Simulation summary

The (100) face of AGS (space group Pmn2_1, no. 31) (5.8 Å thick layer) was studied in r2SCAN, where its ionisation energy equals 6.07 eV.
Within PET-OMat-S (machine-learned potential), the (010) face of europium(II) hydride (space group Pnma, no. 62) (3.6 Å thick layer) is found to have a γ_surf of 0.56 J/m².
Within EAM (force field), Pd3Ag4 (space group Immm, no. 71) is found to have a lowest zone-centre optic mode frequency (negative when imaginary) of 46.05 cm⁻¹.
Ag3AuIn4O8 (space group R-3m) was studied in r2SCANh, where its mixing energy relative to AgInO2 and AuInO2 in the R-3m structure equals -11.17 meV/atom.
Within HSEsol, the (110) surface of Y4ZnAl3 (space group P4/mmm) (5.0 Å film) (remark: doubtful: it includes the strain energy of another functional's geometry) is found to have a γ_surf of 1.22 J/m².
Nb2B3 (space group Cmcm, no. 63) was studied in PET-OMat-S (machine-learned potential), where its volume equals 10.2 Å³/atom.
Within PBEsol+DMFT, Au_{Ir} in TaMnIr2 (space group P4/mmm, no. 123) (1 out of 16) is found to have a highest long-lived on-site d-electron moment in the paramagnetic (PM) phase of 3.043 Bohr magnetons and a maximum short-time (τ = 0) d-shell moment of 3.329 Bohr magnetons.
Within PBEsol+D3, NaInSe2 (space group R-3m, no. 166) is found to have a calculated bandgap of 1.00 eV.